[LDA] Li and P co-doped wurtzite AlN (12.5% and 12.5% of cation sites, respectively), fully relaxed, single Al36Li6P6N48 SQS (remark: not checked against measurements): cell length a = 3.077 Å, cell length c = 4.904 Å
[HSE06 on r²SCAN geometries] amorphous InGaZnO4 quenched at 3 K/ps, Zn atom (neighbours O at 1.96, 2.09 and 2.18 Å; H at 1.54 Å; nearest metal Ga at 3.07 Å; 1.54 Å from the defect) at interstitial H (charge -1; as H on metal; nearest metals Zn at 1.5 Å, Ga at 2.5 Å, Ga at 2.7 Å, In at 2.9 Å and Ga at 3.0 Å) (remark: such values missed their lab check; a learned potential made the glass; usually not the lowest form at this charge; includes a lasting rearrangement of the glass): ⁶⁷Zn NMR quadrupolar coupling parameter C_Q = -37.5 MHz, ηQ = 0.65
[RPBE//rev-vdW-DF2] Al3Ta (space group I4/mmm), (110) surface, outer planes as cut: Al2/AlTa/Al2/AlTa at depths of 0.0/1.4/2.7/4.1 Å, axes: 3.8 × 3.8 × 8.6 Å (remark: not checked against measurements): work function = 3.79 eV [expt.: Al3Ta (phase not stated): work function = 3 eV (1500 K, approximate)]
[PBE0-D3(BJ)/SMD//B3LYP-D4] the aqueous oxidation of the Si-H bond of Si(OSiH3)3-H (a cluster model of silicon's native oxide) by H2O2 with HCl, 3 further explicit waters, etchant at 1 mol/L, its parts already together, multistep oxidation (remark: this method missed its lab check): Gibbs free energy of association of the separated reactants into the reactant complex at 25 °C = 37.9 kJ/mol, G(adduct intermediate) − G(separated reactants) at 25 °C = 88.1 kJ/mol, G_rel of TS2 (H–O formation, Si–H and O–O scission, 25 °C, zero at isolated reactants) = 111.7 kJ/mol, ΔG(separated reactants → product complex) at 25 °C = -432.7 kJ/mol
[r²SCAN+rVV10] O-covered Cu(111) at a coverage of 1.5 O atoms/nm², starting from the clean surface, in-plane supercell area: 0.66 nm2 (remark: from a provisional projection): initial-state average ICOHP of the back bonds to Cu left unbroken, for surface Cu that gains 1 added O neighbors = -0.86 eV, ICOHP_avg,after of retained Cu–Cu back bonds for surface Cu coordinated by 1 added O = -0.72 eV
[RPBE//rev-vdW-DF2] reaction Ru(EtCp)* → Ru* + (EtCp)* on Al-terminated RuAl(100) (remark: no saddle, and the path may rise further): barrier along the proposed path, relative to the adsorbed reactant = 1.68 eV
[HSE06-D3//r²SCAN+rVV10] O2/InP(110) adsorption system with a bare substrate, undissociated, 0.68 molecules/nm² (remark: the same calculation in r2SCAN+rVV10 missed its lab check; a bond of the surface opens): Ead (negative values indicate attraction to the surface) = -0.76 eV
[rev-vdW-DF2//r²SCAN+rVV10] amorphous Al2O3 with 7.2 OH per 100 Å² of surface, reaction PCl3 → PCl2* + Cl*, 1.11 nm² periodic slab model (remark: r2SCAN+rVV10 missed its lab check on barriers; a lower path may exist; includes a surface proton's move; one patch of a glass that a learned potential made; the slab has a lower form): ΔE‡ (from the adsorbed state) = 0.95 eV